Calculated properties

We ran r2SCAN+U on Ru2VO5 in I4_1/amd and found that its magnetization M is 0.12 μB/atom.